First-principles data

| formula | method | remark | result |
|---|---|---|---|
| bcc K(110)/monoclinic Y2SiO5(20-1) stack | r2SCAN+rVV10 with HSE06 band edges | this method failed a lab check: a barrier's change between two metals on one substrate | electron barrier 1.58 eV; hole barrier 4.98 eV |
| Ga0.6875Al0.3125As/Ga0.375In0.625P interface (substrate: GaAs(001)) | HSE06 + spin-orbit coupling | - | electron barrier from the first layer into the second -0.236 eV; hole barrier from the first layer into the second 0.263 eV; computed first layer's gap 1.72 eV; computed second layer's gap 1.75 eV |
| GaP0.8125As0.1875/Al0.375Ga0.625As0.125P0.875 interface (substrate: GaAs(001)) | HSE06 + spin-orbit coupling | - | electron barrier from the first layer into the second -0.109 eV; hole barrier from the first layer into the second 0.234 eV; computed first layer's gap 1.63 eV; computed second layer's gap 1.76 eV |
| Pd dissolved in Cu at 400 K | r2SCAN meta-GGA | - | free energy of segregation to grain boundaries -0.204 eV; segregation energy at the deepest site -0.374 eV; volume added per dissolved atom 4.03 Å³ |